First-principles data

OFR2 predicts that monoclinic AlPdTe4 [C2/m] has a density of states within about 0.2 eV of the Fermi energy of 0.480 states/eV per atom.

AM05 predicts that trigonal Pd2ZrP2 [P-3m1] has a density of states within about 0.2 eV of the Fermi energy of 0.625 states/eV per atom.

BEEF-vdW gives orthorhombic PtAsS [Pmn21] a density of states within about 0.2 eV of the Fermi energy of 0.575 states/eV per atom.

HISS predicts that rhombohedral Mg5C [R-3m] has a density of states within about 0.2 eV of the Fermi energy of 0.398 states/eV per atom.

optB88-vdW predicts that cubic GaRh2Ge [Fm-3m] has a density of states within about 0.2 eV of the Fermi energy of 0.955 states/eV per atom and an avg. Fermi velocity v_F of 2.823 10⁵ m/s.

LDA predicts that Mo2RhC [P63/mmc] has a density of states within about 0.2 eV of the Fermi energy of 0.712 states/eV per atom.

TASK gives monoclinic ordered Mg0.5Hg0.5SnSe2 [P2/m] a density of states within about 0.2 eV of the Fermi energy of 0.184 states/eV per atom.

HSE06 predicts that Ta4Cr3 [P6/mmm] (+2.4% uniaxial strain along [0001]) has a density of states within about 0.2 eV of the Fermi energy of 0.584 states/eV per atom, an E_strain of 8.342 meV/atom and a uniaxial stress (tension positive) of 7.238 GPa.

PBEsol gives tetragonal Pd2NiTi [P4/mmm] (at p = 6 GPa) a density of states within about 0.2 eV of the Fermi energy of 0.463 states/eV per atom and an avg. Fermi velocity v_F of 2.197 10⁵ m/s.

TM gives orthorhombic Al5Ti3 [Pmmm] a density of states within about 0.2 eV of the Fermi energy of 0.575 states/eV per atom.

WC predicts that α-Cr2Ti (+1.12% shear deformation between [001] and [110]) has a density of states within about 0.2 eV of the Fermi energy of 0.552 states/eV per atom.

HSE06 gives tetragonal AuSrBa2 [P4/mmm] a density of states within about 0.2 eV of the Fermi energy of 0.952 states/eV per atom, an avg. Fermi velocity v_F of 3.352 10⁵ m/s, a Voigt–Reuss–Hill shear modulus of 8.87 GPa, a Young's modulus (Voigt–Reuss–Hill average) of 22.57 GPa, an elastic modulus C11 of 36.53 GPa and an elastic modulus C12 of 5.42 GPa.

r²SCAN+D3(BJ)-ATM predicts that trigonal MoReS3Te [P3m1] has a density of states within about 0.2 eV of the Fermi energy of 0.398 states/eV per atom.

PBEsol gives tetragonal InAg2MgBa [I-4m2] a density of states within about 0.2 eV of the Fermi energy of 0.584 states/eV per atom, a Voigt–Reuss–Hill shear modulus of 14.37 GPa, a Young's modulus (Voigt–Reuss–Hill average) of 39.16 GPa, an elastic modulus C11 of 58.52 GPa, an elastic modulus C12 of 38.74 GPa and an elastic modulus C13 of 41.75 GPa.

LDA+SOC predicts that tetragonal AuNb3 [P4/mmm] has a density of states within about 0.2 eV of the Fermi energy of 0.963 states/eV per atom and an avg. Fermi velocity v_F of 3.427 10⁵ m/s.

r2SCAN predicts that hexagonal Pt2Si3 [P63/mmc] has a density of states within about 0.2 eV of the Fermi energy of 0.252 states/eV per atom.

r²SCAN-L predicts that Mg2Y3Al [P-3m1] has a density of states within about 0.2 eV of the Fermi energy of 0.918 states/eV per atom.

PBEsol gives trigonal ordered Sn0.25Si0.25Ge0.5 [P3m1] (at p = 4.5 GPa) a density of states within about 0.2 eV of the Fermi energy of 0.121 states/eV per atom.

HSE06 predicts that tetragonal Sn2La4Ca2ON [I4/mmm] has a density of states within about 0.2 eV of the Fermi energy of 0.512 states/eV per atom.

r2SCAN gives BaMg2Cu2 [I4/mmm] (on the lattice of CaMg2Cu2) a density of states within about 0.2 eV of the Fermi energy of 0.499 states/eV per atom.

r2SCAN gives tetragonal ScSrAs [P4/nmm] a density of states within about 0.2 eV of the Fermi energy of 0.703 states/eV per atom, a directionally averaged bare plasma frequency of 2.053 eV, an intraband plasma frequency ω_p (E ∥ ab) of 1.635 eV, an unscreened plasma frequency along c of 2.701 eV, a (ρλ)_avg over directions of 35.43 10⁻¹⁶ Ω m² and a (ρλ)_ab of 44.12 10⁻¹⁶ Ω m².

PBEsol gives trigonal InAgAu2Pd [P3m1] (keeping the CoAu2AgIn lattice) a density of states within about 0.2 eV of the Fermi energy of 0.331 states/eV per atom.

r2SCAN gives rock-salt InAs (keeping the InP lattice) a density of states within about 0.2 eV of the Fermi energy of 0.471 states/eV per atom, an avg. Fermi velocity v_F of 8.482 10⁵ m/s, a directionally averaged bare plasma frequency of 7.069 eV and a (ρλ)_avg over directions of 9.665 10⁻¹⁶ Ω m².

PBEsol+SOC predicts that HfRh2Pt [P4/mmm] (on the lattice of HfRh2Ni) has a density of states within about 0.2 eV of the Fermi energy of 0.554 states/eV per atom.